Computed values

r2SCAN + one-dimensional multiphonon theory with HSE06 coupling gives the Mn(Si) defect in 3C-silicon carbide (M_tot = 2 μ_B at q = +1, M_tot = 3 μ_B at q = 0) (remark: the carrier changes its orbital on the way; from an extrapolated curve; other routes probably dominate; such values missed their lab check badly, and real capture can be far faster) a direct multiphonon electron capture cross-section at room temperature, charge state +1 of 5.5e-15 cm². HISS + one-dimensional multiphonon theory with HSE06 coupling gives Mg on Zn's site next to N on O's site in InGaZnO4 (P2/m) (with its cations ordered, on the O site with 2 Ga + 2 Zn neighbours at a mean 2.03 Å, net spin 1 μB at charge +2 and 0 μB at charge +1, in a metastable form at charge +2) (remark: one charge is never the lowest (negative U); the pair isn't bound at some charges; from an extrapolated curve; such values missed their lab check badly, and real capture can be far faster) a hole-capture cross section of the +1 charge state at room temperature, direct multiphonon process of 5.8e-18 cm². HISS + one-dimensional multiphonon theory with HSE06 coupling predicts that Zn(Ga)-V(Ga) in GaAs (gallium arsenide) (M_tot = 2 μ_B at q = 0, M_tot = 1 μ_B at q = -1) (remark: the same atoms are lower as another defect; it has rearranged away from the named sites; one vibration describes it poorly; from an extrapolated curve; near or past the s-wave limit, so it only shows fast capture; such values missed their lab check badly, and real capture can be far faster) has a hole-capture cross section of the -1 charge state at room temperature, direct multiphonon process of 7.6e-14 cm². HISS + one-dimensional multiphonon theory with HSE06 coupling predicts that Mn on B's site in BN (F-43m) (net spin 4 μB at charge 0 and 5 μB at charge -1) (remark: the carrier changes its orbital on the way; from an extrapolated curve; other routes probably dominate; such values missed their lab check badly, and real capture can be far faster) has a hole-capture cross section of the -1 charge state at room temperature, direct multiphonon process of 1.7e-23 cm². DD-r2SCAN + one-dimensional multiphonon theory with HSE06 coupling gives the Au(Sn) defect in cassiterite (tin dioxide) (M_tot = 1 μ_B at q = 0, M_tot = 2 μ_B at q = -1) (remark: the spin is unsure; depends on where the coupling is taken; such values missed their lab check badly, and real capture can be far faster) a direct multiphonon electron capture cross-section at room temperature, charge state 0 of 8.9e-16 cm². DD-r2SCAN + one-dimensional multiphonon theory with HSE06 coupling predicts that the Ni(Ti) defect in anatase (titanium dioxide) (M_tot = 1 μ_B at q = -1, M_tot = 2 μ_B at q = -2) (remark: other routes probably dominate; depends on where the coupling is taken; such values missed their lab check badly, and real capture can be far faster) has a direct multiphonon electron capture cross-section at room temperature, charge state -1 of 3.2e-20 cm². HSE06 + one-dimensional multiphonon theory predicts that Br on O's site in bixbyite In2O3 (Ia-3) (net spin 1 μB at charge +2 and 0 μB at charge +1) (remark: the host also self-traps holes; the repulsion is overstated; such values missed their lab check badly, and real capture can be far faster) has a hole-capture cross section of the +1 charge state at room temperature, direct multiphonon process of 1.6e-22 cm², a hole-capture cross section of the +1 charge state at 450 K, direct multiphonon process of 2.5e-21 cm², a direct multiphonon hole capture coefficient at room temperature for the defect in charge state +1 of 8.2e-16 cm³/s and a thermal activation energy of σp near 300 K, hole capture by the defect in charge state +1 of 0.20 eV. r2SCAN + one-dimensional multiphonon theory with HSE06 coupling predicts that the Rh(Hf) defect in HfZrO4 (HZO) (Pc, No. 7) (overall spin moment 1 μB when the defect charge is -2, 0 μB when it is -3, metastable arrangement when it is -2) (remark: the host also self-traps holes; from an extrapolated curve; other routes probably dominate; such values missed their lab check badly, and real capture can be far faster) has a hole-capture cross section of the -3 charge state at room temperature, direct multiphonon process of 4.9e-20 cm². HISS + one-dimensional multiphonon theory with HSE06 coupling gives Si on Al's site in α-Al2O3 (R-3c) (net spin 0 μB at charge -1 and 1 μB at charge -2) (remark: it has rearranged away from the named sites; such values missed their lab check badly, and real capture can be far faster) a direct multiphonon electron capture cross-section at room temperature, charge state -1 of 2e-22 cm². HSE06 + one-dimensional multiphonon theory predicts that the As(Al) defect in AlN (aluminum nitride) (M_tot = 1 μ_B at q = -1, M_tot = 0 μ_B at q = -2) (remark: one charge is never the lowest (negative U); such values missed their lab check badly, and real capture can be far faster) has a direct multiphonon electron capture cross-section at room temperature, charge state -1 of 6e-18 cm², a direct multiphonon electron capture cross-section at 150 K, charge state -1 of 1.5e-18 cm², a direct multiphonon electron capture cross-section at 450 K, charge state -1 of 1e-17 cm², an electron trapping coefficient at room temperature via direct multiphonon emission, trap charge state -1 prior to capture of 1.3e-10 cm³/s and an Ea of the electron capture cross section around 300 K, defect initially in charge state -1 of 0.04 eV. r2SCAN + one-dimensional multiphonon theory with HSE06 coupling gives the Cu(Zr) defect in m-zirconia (M_tot = 1 μ_B at q = -2, M_tot = 0 μ_B at q = -3) (remark: such values missed their lab check badly, and real capture can be far faster) a direct multiphonon electron capture cross-section at room temperature, charge state -2 of 2e-19 cm². DD-r2SCAN + one-dimensional multiphonon theory with HSE06 coupling predicts that Y on Ge's site in alpha-quartz GeO2 (P3121) (net spin 2 μB at charge +1 and 1 μB at charge 0) (remark: it has rearranged away from the named sites; the same atoms are lower as another defect; the spin is unsure; a real capture probably passes through an excited state; one vibration describes it poorly; from an extrapolated curve; such values missed their lab check badly, and real capture can be far faster) has a hole-capture cross section of the 0 charge state at room temperature, direct multiphonon process of 1e-17 cm². HSE06 + one-dimensional multiphonon theory gives Pb on Mg's site in MgO (Fm-3m) (net spin 0 μB at charge +2 and 1 μB at charge +1) (remark: other routes probably dominate; such values missed their lab check badly, and real capture can be far faster) a direct multiphonon electron capture cross-section at room temperature, charge state +2 of 1.3e-17 cm², a direct multiphonon electron capture cross-section at 150 K, charge state +2 of 1.6e-17 cm², a direct multiphonon electron capture cross-section at 450 K, charge state +2 of 2.5e-17 cm², an electron trapping coefficient at room temperature via direct multiphonon emission, trap charge state +2 prior to capture of 2.6e-10 cm³/s and an Ea of the electron capture cross section around 300 K, defect initially in charge state +2 of 0.02 eV. HISS + one-dimensional multiphonon theory with HSE06 coupling predicts that the V(Zn) defect in ZnTe (zinc telluride) (M_tot = 1 μ_B at q = -1, M_tot = 0 μ_B at q = -2) (remark: from an extrapolated curve; other routes probably dominate; such values missed their lab check badly, and real capture can be far faster) has a hole-capture cross section of the -2 charge state at room temperature, direct multiphonon process of 1.2e-15 cm². HSE06 + one-dimensional multiphonon theory gives As on N's site next to As on N's site in wurtzite GaN (P63mc) (net spin 1 μB at charge +1 and 0 μB at charge 0) (remark: from an extrapolated curve; such values missed their lab check badly, and real capture can be far faster) a hole-capture cross section of the 0 charge state at room temperature, direct multiphonon process of 6.1e-17 cm², a hole-capture cross section of the 0 charge state at 150 K, direct multiphonon process of 3e-17 cm², a hole-capture cross section of the 0 charge state at 450 K, direct multiphonon process of 1.3e-16 cm², a direct multiphonon hole capture coefficient at room temperature for the defect in charge state 0 of 6.1e-10 cm³/s and a thermal activation energy of σp near 300 K, hole capture by the defect in charge state 0 of 0.04 eV. HISS + one-dimensional multiphonon theory with HSE06 coupling gives P(Si)-P(Si) in β-silicon nitride (overall spin moment 1 μB when the defect charge is +1, 0 μB when it is 0, metastable arrangement when it is 0) (remark: one charge is never the lowest (negative U); depends on where the coupling is taken; such values missed their lab check badly, and real capture can be far faster) a hole-capture cross section of the 0 charge state at room temperature, direct multiphonon process of 1.3e-21 cm².